With GGA-PBEsol, we obtain for Cu2LuSi2 (space group I4/mmm) a D(E) averaged from about 0.4 eV below to about 0.4 eV above EF of 0.216 states/eV per atom.
With HSE, we obtain for SnAg2Mg (space group P4/mmm) a D(E) averaged from about 0.4 eV below to about 0.4 eV above EF of 0.254 states/eV per atom.
Calculations on Fe3Co4Ge2 (space group P-3m1) with GGA-PBEsol yield a D(E) averaged from about 0.4 eV below to about 0.4 eV above EF of 0.824 states/eV per atom, a degree of spin polarisation around EF of -46.88 % and a maximum spin magnetic moment on a single atom of 2.783 μB.
With r²SCAN, we obtain for Bi substituting for Sb in AgCu2SbSe4 (space group I-42m) (1 in 4) a D(E) averaged from about 0.4 eV below to about 0.4 eV above EF of 0.344 states/eV per atom.
Calculations on Cr substituting for Pt in PtCu3 (space group Pm-3m) (1 in 8) with HSE yield a D(E) averaged from about 0.4 eV below to about 0.4 eV above EF of 0.241 states/eV per atom, a degree of spin polarisation around EF of -2.73 %, a net spin magnetic moment per cell of 4.8 μB and a maximum spin magnetic moment on a single atom of 3.970 μB.
With HISS, we obtain for Hg substituting for Ga in CaZn3Ga (space group I4mm) (1 in 5) a D(E) averaged from about 0.4 eV below to about 0.4 eV above EF of 0.338 states/eV per atom.
With HSE12s, we obtain for a neutral carbon antisite on the nitrogen site (site 2 of 2) in TiHf7C6N2 (space group Cm) (periodic cell with 32 atoms) a D(E) averaged from about 0.4 eV below to about 0.4 eV above EF of 0.109 states/eV per atom.
With HSE, we obtain for a niobium atom occupying a tantalum lattice site (site 2 of 2) in TaTi2HfN4 (space group P3m1) (16.7% Nb doping) (remark: doubtful: the cell isn't fully relaxed) a D(E) averaged from about 0.4 eV below to about 0.4 eV above EF of 0.278 states/eV per atom.
Calculations on Y substituting for La in SrLaNiO4 (space group Cmcm) (1 in 4) with HSE yield a D(E) averaged from about 0.4 eV below to about 0.4 eV above EF of 0.001 states/eV per atom, a net spin magnetic moment per cell of 4 μB and a maximum spin magnetic moment on a single atom of 1.619 μB.
Calculations on AuMoTi2 (space group P4/mmm) with MGGAC yield a D(E) averaged from about 0.4 eV below to about 0.4 eV above EF of 0.809 states/eV per atom.
With optB88-vdW, we obtain for PdAl2 (space group Fm-3m) (remark: doubtful) a D(E) averaged from about 0.4 eV below to about 0.4 eV above EF of 0.345 states/eV per atom.
Calculations on a neutral tungsten vacancy defect (next to 6 Nb and 2 W) in W5Nb3 (space group Im-3m) (periodic cell with 32 atoms) with r²SCAN yield a D(E) averaged from about 0.4 eV below to about 0.4 eV above EF of 0.615 states/eV per atom.